Simulation summary

Q: What does PBEsol ΔSCF on r2SCAN+rVV10 geometries give for a C atom (bonded to H, 2 C and Co) of intact adsorbed CoCp(CO)2 on pristine TiN (100) facet (surface concentration Γ = 0.86 nm⁻²) (remark: its lab check passed, but had no case like this; partly dissociated, with a bond stretched by over 18%)?
A: The core-level C 1s binding energy (from the Fermi level, calibrated to one measured line) is 284.53 eV.

Task: estimate the GGA-PBEsol result for S diffusion along the coincidence interface of Cu(111) with Si-terminated 3C-SiC(111) (matched at 13:9 surface cells, rotated by 13.9°, SiC strained by -1.4% and -1.4%) (remark: the same calculation in r2SCAN missed its lab check; an idealized interface; may depend on the cell's width).
Answer: migration barrier of the S interstitial or interstitialcy (along [-101]) 1.07 eV and migration barrier of the S interstitial or interstitialcy (along [1-21]) 1.07 eV

Q: What does PBEsol ΔSCF on HSE06 geometries give for a Si atom (bonded to 3 Si at 2.34 to 2.39 Å; 0.0 Å from the defect's centre; 0.8 Å into the Si from the interface) at a Si dangling bond (backed by three Si, a centre of the Pb family) (charge -1; 0.8 Å into the Si from the interface) in a stack of SiO2/Si(001) (remark: atoms' shifts narrowly missed their lab check; one small model of the interface; the frozen core made Si's shifts 12% too large in test molecules)?
A: The core-level Si 2p binding-energy shift (relative to the same atom without the defect) is -1.40 eV, the initial-state part of the Si 2p shift (relative to the same atom without the defect) is -1.12 eV and the final-state (screening) part of the Si 2p shift (relative to the same atom without the defect) is -0.28 eV.

Task: estimate the LDA + Kubo-Greenwood on PBEsol geometries result for copper atoms randomly occupying iridium lattice sites in Ir [Fm-3m] (5.8 defects per 100 lattice sites, static lattice, directionally averaged).
Answer: residual resistivity 20.5 μΩ cm and residual resistivity per defect concentration 3.6 μΩ cm per % of sites

Q: What does DD-PBE0 on HSE06 geometries give for the complex formed by an aluminum-on-silicon substitution and a hafnium-on-silicon substitution in β-Si3N4 (spin-1/2 center with charge 0, near-Cs symmetry)?
A: The net spin on all the Al atoms is 0.00 electrons, the net spin on all the Hf atoms is -0.01 electrons, the net spin on all the N atoms is 1.00 electrons and the net spin on all the Si atoms is 0.01 electrons.

Task: estimate the HSE06 ΔSCF on r2SCAN+rVV10 geometries result for a Cl atom (bonded to 2 Zn of the surface) of reacted SiCl4 (split into Cl3Si (on O) and Cl (on Zn)) on fluorinated w-ZnO(10-10), 11.9 F nm⁻² (surface concentration Γ = 0.75 nm⁻²) (remark: not checked against measurements; the surface is metastable, as it has a lower form; other products may be lower).
Answer: core-level Cl 2p3/2 binding-energy shift (relative to Cl bonded to Si in gaseous SiCl4) -0.99 eV

Q: What does r²SCAN give for a rhenium-on-titanium substitution in TiZrPb2O6 [R3m] (remark: the spin is unsure; this charge state isn't settled)?
A: The local moment on the Re atom (charge +2, in its PAW sphere) is 0.74 μB, the local moment on the Re atom (charge +1, in its PAW sphere) is 1.53 μB and the local moment on the Re atom (charge 0, in its PAW sphere) is 2.34 μB.

Q: What does r2SCAN on HSE06 geometries give for the complex formed by gold on a lattice site and interstitial sodium in diamond cubic Si [Fd-3m] (charge +1, spin 1/2, about Cs symmetry, nucleus: Si with 3 Si at 2.33 to 2.36 Å and 1 Au at 2.42 Å, with the most spin, mean of 2 alike) (remark: the ground state is unsure)?
A: The net spin on the atom (in its Voronoi cell) is 0.166 electrons.

Task: estimate the RPBE//rev-vdW-DF2 result for the reaction CH3NH2* → CH3NH* + H* on Al-terminated D023-ZrAl3(110) (remark: a stray imaginary mode, so a lower structure may lie near).
Answer: activation barrier from the adsorbed reactant 1.15 eV and energy of the transition state relative to the gas-phase reactant 0.47 eV

Task: estimate the r²SCAN result for an O atom (bonded to 1 In, 1 Ga and 1 Zn; 2.86 Å from the defect) at an O vacancy holding two H (charge 0; as two H on metals; the missing O was bonded to 1 In and 2 Zn; nearest metals Zn at 2.0 Å, In at 2.0 Å, Zn at 2.3 Å, In at 3.2 Å and Ga at 3.5 Å) in amorphous mixed oxide of indium, gallium and zinc in the atomic proportions 3:1:2 (remark: such values missed their lab check; a learned potential made the glass).
Answer: quadrupole coupling C_Q of ¹⁷O 3.66 MHz and field-gradient asymmetry η 0.77

Task: estimate the r²SCAN result for an O atom (bonded to 3 Ga at 1.89 to 1.97 Å) in amorphous gallium zinc oxide with an atomic Ga:Zn ratio of 2:1 (quenched structure 5, no defects) (remark: such values missed their lab check; a learned potential made the glass).
Answer: quadrupole coupling C_Q of ¹⁷O 6.04 MHz and field-gradient asymmetry η 0.13

Task: estimate the LAK on r2SCAN geometries result for an In atom (bonded to 5 O; 3.63 Å from the defect) at an O vacancy (charge 0; the missing O was bonded to 3 In and 1 Ga; nearest metals In at 1.7 Å, Ga at 1.8 Å, In at 2.2 Å, In at 2.6 Å and Ga at 3.0 Å) in amorphous indium gallium oxide with an atomic In:Ga ratio of 1:1 (remark: such values missed their lab check, which had only other elements; a learned potential made the glass).
Answer: quadrupole coupling C_Q of ¹¹⁵In -124 MHz

Task: estimate the harmonic transition-state theory on rev-vdW-DF2 result for CH3NHCCH* → CH3NCCH* + H* on Al/Cu-terminated θ-CuAl2(101) (remark: this method missed its lab check on barriers; the surface itself rearranges).
Answer: log10 of the forward rate constant in s⁻¹ (200 °C) 0.6, log10 of the forward rate constant in s⁻¹ (300 °C) 2.7, log10 of the forward rate constant in s⁻¹ (400 °C) 4.2, log10 of the backward rate constant in s⁻¹ (300 °C, per site at unit coverages) 3.5 and log10 of the reaction probability per collision from the gas (300 °C) 0.0

Q: What does r2SCAN molecular dynamics give for a recoil event initiated on the gallium sublattice of ordered In0.5Ga0.5As (ZB with CuAu ordering, 4 As nearest neighbours, 144-atom cell, 0 K, PKA direction ~3° off [100], 51° off the nearest-neighbour bond, straight-line miss distance 1.9 Å at the As atom 4.5 Å ahead, single run at 17.2 eV)?
A: The distance of the struck atom from its site (at 650.26 fs) is 5.68 Å.

Task: estimate the DD-r2SCAN result for the complex formed by boron on a lattice site and sulfur on a lattice site in Ge-I (most stable configuration of each charge state).
Answer: relaxation volume (charge +1, Fermi level at the valence band top) -13.2 Å³, relaxation volume (charge +1, Fermi level at the conduction band bottom) -5.5 Å³, slope of the formation energy with tensile biaxial strain in the (001) plane (charge +1, Fermi level at the valence band top) 79 meV/%, slope of the formation energy with tensile strain under uniaxial stress along [110] (charge +1, Fermi level at the valence band top, minimum over orientations) 0 meV/% and slope of the formation energy with tensile strain under uniaxial stress along [110] (charge +1, Fermi level at the valence band top, maximum over orientations) 78 meV/%

Task: estimate the B3LYP-D4/C-PCM result for the intermediate in the aqueous cleavage of the Ga-O bond of GaF2(H2O)-OGa(OH)2(H2O) (a cluster model of Ga2O3) by H3PO4 (3 further explicit waters, etchant at 1 mol/L, a path on which the metal first binds the new group; at this point: with the bond whole and a new group other than water on the metal).
Answer: Ga-O distance (bond to the leaving group) 2.000 Å